formula & space group & method & remark & result \\
\hline
TiIrP & Pnma, orthorhombic & r2SCAN meta-GGA & metallic, and in good metals electrons carry most of the heat & K/μ 2.23; P-wave velocity V$_P$ 6.01 km s⁻¹; shear wave velocity 3.18 km s⁻¹; Debye sound velocity v$_D$ 3.56 km s⁻¹; Debye temperature θ$_D$ 441 K; minimum phonon thermal conductivity 1.2 W/m-K \\
NiIrTeO$_6$ & P-31c, trigonal & r2SCAN+U & - & electronic DOS at the Fermi energy 0.31 per eV per atom \\
Ba$_2$WN$_3$ & P-1, triclinic & r2SCAN meta-GGA & - & main component V$_{zz}$ of the EFG tensor at W -22.1 ×10²¹ V/m²; electric field gradient asymmetry η at the tungsten nucleus 0.73 \\
PbEuI$_4$ & P2/m, monoclinic & HSE06 hybrid DFT & - & calculated E$_g$ 2.69 eV \\
C$_4$H$_{14}$Ga$_2$N$_2$Se$_5$ & C2/c, monoclinic & r2SCAN+rVV10 & - & average Bader volume per N atom 12.8 Å3; average Bader volume per H atom 5.3 Å3; average Bader volume per Ga atom 14.1 Å3; average Bader volume per C atom 8.2 Å3; average Bader volume per Se atom 37.0 Å3 \\
TlLaCu$_2$F$_8$ & I422, tetragonal & r2SCAN meta-GGA & - & magnetization M 0.17 μB per atom \\
RbOsCl$_2$F$_6$ & Pmmn, orthorhombic & r2SCAN+rVV10 & - & formation energy -1.91 eV/atom \\
Ac3CuMn2O9 & P-3m1 & r2SCAN+U & - & ρ × λ (worst axis) 99.3 ×10⁻¹⁶ Ω m²; spin polarization P of the electric current 100 % \\
Ni$_2$Pt$_6$Al & P4$_2$/mnm, tetragonal & r2SCAN meta-GGA & - & minimum platinum–aluminum bond distance d$_{min}$ 2.57 angstrom; minimum nickel–platinum bond distance d$_{min}$ 2.63 angstrom \\
ZrTi4 & I4/m & r2SCAN meta-GGA & - & unscreened free-carrier plasma energy ħω_p 3.43 eV; smallest eigenvalue of the unscreened plasma frequency tensor 3.12 eV; lowest plasmon frequency 9.14 eV; plasmonic FOM (−Re ε/Im ε) at 633 nm 0.17; fraction of incident sunlight absorbed by an opaque specimen 37 %; luminous transmittance T$_{lum}$ for a 10 nm thin film 24 % \\
Th$_3$MoN$_6$ & Cmc2$_1$, orthorhombic & HSE06 hybrid DFT & - & calculated E$_g$ 3.08 eV \\
Rb3InNp3S8 & R-3m & r2SCAN+rVV10 & - & In 5s partial density of states at the Fermi level per eV per In atom 0.034; In 5p partial density of states at the Fermi level per eV per In atom 0.002; Np 6d partial density of states at the Fermi level per eV per Np atom 0.091; Np 5f partial density of states at the Fermi level per eV per Np atom 0.76; S 3p partial density of states at the Fermi level per eV per S atom 0.057 \\
Rb$_2$K$_3$TeO$_6$ & C2/m, monoclinic & r2SCAN meta-GGA & - & calculated E$_g$ 0.00 eV \\
InVO2 & C2/m & HSE06 hybrid DFT & - & size of the largest magnetic moment inside any vanadium atomic sphere 1.52 μB \\
C$_{10}$H$_{10}$CdCl$_2$N$_2$S$_2$ & C2/c, monoclinic & r2SCAN with spin–orbit coupling & - & valence-band spin splitting 0.00 meV; VB spin-splitting coefficient α 0.00 eV Å; conduction-band spin splitting 0.00 meV; conduction-band spin-splitting coefficient α 0.00 eV Å \\
SrNiIrSn2 & I-4m2 & r2SCAN meta-GGA & - & electronic DOS at the Fermi energy 0.55 per eV per atom \\
Y$_3$Mg$_3$Au$_2$Al & P-62m, hexagonal & r2SCAN meta-GGA & - & mean net atomic charge of Y from Bader analysis 1.62 e; mean net atomic charge of Mg from Bader analysis 1.34 e; mean net atomic charge of Au from Bader analysis -2.86 e; mean net atomic charge of Al from Bader analysis -3.18 e \\
Ba2CaOs3O12 & C2 & r2SCAN meta-GGA & - & energy above the hull (EAH) 25 meV per atom; cohesive energy (E$_{coh}$) 5.47 eV/atom; density 7.36 g/cm3; SOC-corrected formation energy -1.895 eV/atom \\
ZrZn$_5$ & P6/mmm, hexagonal & r2SCAN meta-GGA & - & unscreened free-carrier plasma energy ħω_p 3.44 eV; smallest eigenvalue of the unscreened plasma frequency tensor 3.39 eV; lowest plasmon frequency 13.47 eV; fraction of incident sunlight absorbed by an opaque specimen 46 %; luminous transmittance T$_{lum}$ for a 10 nm thin film 21 %; hyperbolic bandwidth 0.00 eV \\
V$_2$MoRh & P4/mmm, tetragonal & r2SCAN meta-GGA & - & hyperbolic bandwidth 0.00 eV; average imaginary part of the interband relative permittivity (800–2500 nm) 60 \\
ScMnGa$_2$ & Cmcm, orthorhombic & r2SCAN meta-GGA & - & plasma frequency 3.82 eV; rms band velocity at the Fermi level 4.38 ×10⁵ m/s; bulk resistivity × electron mean free path 15.7 ×10⁻¹⁶ Ω m²; minimum plasma energy ħω_p 3.38 eV; max. plasma freq. 4.28 eV; ρλ product along the best axis 11.5 ×10⁻¹⁶ Ω m² \\
Tl$_2$UPu$_2$S$_6$ & C2/m, monoclinic & r2SCAN+rVV10 & - & electron density-of-states effective mass 5.3 m0; effective density of states for electrons at T = 300 K 3.1e+20 cm^-3; energy offset of the next same-spin conduction band 0.00 eV; ΔE from CBM to opposite-spin CBM 0.77 eV; hole mass 1.7 m0; effective hole mass for density of states calculations 2.3 m0 \\
inverse spinel MgGa$_2$O$_4$ & Imma, orthorhombic & r2SCAN shifted to the HSE06 gap & - & energy at which direct absorption first reaches 1 per micrometre 4.62 eV; calculated E$_{onset}$ − E$_g$ 0.07 eV; energy at which direct absorption first reaches 10 per micrometre 5.50 eV; α$_{dir}$(589 nm) 0.00 per μm; limiting efficiency of a 0.5-micrometre-thick solar cell based on the direct absorption spectrum 0.0 % \\
Ca$_2$MnCrO$_6$ & P-1, triclinic & r2SCAN+U & - & average Bader volume per Ca atom 10.8 Å3; average Bader volume per Mn atom 6.5 Å3; average Bader volume per Cr atom 6.7 Å3; average Bader volume per O atom 11.5 Å3 \\